Calculated properties

With DFT-HSE06, we obtain for Pd2AuZn(110) surface (Fm-3m) (11.0 Å thin film) a computed band-gap energy of 0.00 eV.
With DFT-HSE06, we obtain for Pb_Al (site 1 of 2) in In2GaAl3Sb6 (P1) (substitution level 1/9) a computed widest band gap in the vicinity of the Fermi level of 0.723 eV and a computed HOMO-LUMO energy gap ΔE_HL of 0.000 eV.
With DFT-r2SCAN, we obtain for HfFeRhAl(110) surface (F-43m) (4.3 Å thin film) (remark: doubtful) an E_vac − E_F of 4.03 eV.
With DFT-HSE06, we obtain for Sc2NiAs(010) surface (Amm2) (3.7 Å thin film) (remark: doubtful: it includes the strain energy of another functional's geometry) a γ_surf of 1.58 J/m^2.
Calculations on zinc-blende beryllium polonide(110) surface (6.2 Å thin film) with DFT-PBEsol yield a computed band-gap energy of 0.74 eV.
Calculations on TiWRu3Ni3 (P-4m2) with DFT-PBEsol yield an electronic density of states near the Fermi level (within about 0.4 eV) of 0.844 states/eV per atom.
With DFT-r2SCAN, we obtain for CaYIr2Ga (Imm2) an a of 4.041 Å, a lattice parameter b of 5.768 Å, a c of 8.649 Å, a crystal density of 9.606 g cm⁻³, an average nearest-neighbor distance ⟨d_NN⟩ of 2.717 Å and a shortest interatomic distance of 2.550 Å.
With DFT-HSE06, we obtain for InSeO3F(100) surface (P21/m) (8.4 Å thin film) a VBM depth below vacuum of 8.58 eV.
Calculations on neutral v_Zr in Zr2In9 (P-3) (supercell of 33 atoms) with mBEEF yield an electronic density of states near the Fermi level (within about 0.4 eV) of 0.395 states/eV per atom.
Calculations on NbRuGe(11-20) surface (P-6m2) (6.4 Å thin film) with DFT-PBEsol yield an electronic density of states near the Fermi level (within about 0.2 eV) of 0.997 states/eV per atom.
Calculations on neutral v_Ag (site 2 of 3) in Ag5Al (Pmmn) (supercell of 24 atoms) with DFT (LDA) yield an electronic density of states near the Fermi level (within about 0.4 eV) of 0.304 states/eV per atom.
With DFT (LDA), we obtain for a slab cut parallel to the (110) plane of AuAg8 (slab thickness ca. 12 Å, Miller indices {100} referred to the underlying cubic lattice) an E_vac − E_F of 4.68 eV.